{"formula": "Al substituting for Si at the coincidence interface of tetragonal WSi2(110) with Si-terminated 3C-SiC(111)", "case": "one solute atom per 0.71 nm², matched at 4:9 surface cells, rotated by 0.2°, SiC strained by -1.7% and -2.5%", "xc": "RPBE", "remark": "not checked against measurements; an idealized interface, with no sites tried inside the SiC", "segregation energy from a substitutional site in bulk WSi2 (negative if bound) (most stable site) [eV]": 0.12}